First-principles data

6-atom Pd cluster adsorbed on Si(111) whose top Si atoms each carry one CH$_{3}$, lowest form found, unreacted with the surface by r2SCAN+rVV10 (remark: this method missed its lab check; may include a change of the surface itself; an atom lies within the surface; rests on an intact structure that is metastable against reacting with the surface; this method wrongly makes the bulk metal magnetic) → energy per atom relative to the bulk metal 1.92 eV